DFT results

crystal, case, method, shortest La–phosphoryl O bond distance [Å], longest La–O_phosphoryl bond length [Å], shortest La–OH2 bond length [Å], maximum La–O distance to coordinated water [Å]
aqueous [La(C2H5O7P2)(H2O)5], "distorted dodecahedral, singlet, ligand bound by 3 phosphoryl O, protonated at alcohol O and phosphoryl O; ligand, in any protonation state: 1-hydroxyethane-1,1-diphosphonate", B3LYP-D4/C-PCM with no outer waters, 2.507, 2.619, 2.640, 2.674